Simulation summary

SG4 gives CaYPd4Si2P2 [P4mm] (+2% uniaxial strain parallel to [110]) a R at 589 nm of 47.06 %, a refractive index n (λ = 589 nm) of 2.672, an Im(ñ) at 589 nm of 2.589, a refractive index n (λ = 193 nm) of 1.886 and an Im(ñ) at 193 nm of 1.771.

HSE12 predicts that ZrCu4Mg [F-43m] (remark: without LO-TO splitting) has a highest optical phonon frequency at Γ of 291 cm^-1.

PET-OMAD-S (machine-learned potential) gives Pb3Se4 [C2/m] an arithmetic mean of the Voigt and Reuss shear moduli of 10.52 GPa, an aggregate Young's modulus Y (VRH) of 28.22 GPa, a Voigt-Reuss-Hill Poisson ratio ν_VRH of 0.341, an isotropic aggregate VP of 2.408 km/s, a polycrystalline shear wave velocity of 1.183 km/s and a Debye temperature (elastic) of 127.9 K.

PBEsol gives UCdO4 [R-3m] (+1.5% biaxial strain in the (0001) plane) a direction-averaged hole mass mh (harmonic mean) of 1.454 m_0, an energy difference ΔE with respect to the unstrained lattice of 3.515 meV/atom and a half-trace of the in-plane stress tensor (compression negative) of 2.933 GPa.

SevenNet-0 (machine-learned potential) predicts that Ba2MgS3 [P-3m1] has a volume per atom of 28 Å³ per atom.

r²SCAN gives pyrochlore Bi2Ir2O7 (-0.8% uniaxial strain parallel to [111]) an electronic density of states near the Fermi level (within about 0.4 eV) of 0.333 states/eV per atom, an energy difference ΔE with respect to the unstrained lattice of 0.634 meV/atom and a uniaxial stress (tension positive) of -1.884 GPa.

LDA gives Ca2I3Br [P-3m1] a formation energy from the elements of -1.8 eV per atom.

r2SCAN+SOC predicts that blue gold (AuIn2) (shear strain of +3.6% between the [001] and [110] directions) has a shear component of the stress tensor of 1.022 GPa.

DSH predicts that Al2PAs [R3m] (-2.4% biaxial (10-10) strain at constant perpendicular cell length) has a calculated energy band gap of 2.0 eV.

vdW-DF-C09 gives HfNb2MoC4 [C2/m] (-0.75% uniaxial strain parallel to [001]) an electronic density of states near the Fermi level (within about 0.2 eV) of 0.420 states/eV per atom, an energy difference ΔE with respect to the unstrained lattice of 0.814 meV/atom and a uniaxial stress (tension positive) of -3.223 GPa.

PBEsol gives Ni6CoSi7 [P4/mmm] (in the unit cell of Ru6CoSi7) a B0 of 120 GPa.

r²SCAN gives Sc2PdAuGa4 [Amm2] a formation energy from the elements of -0.7 eV per atom.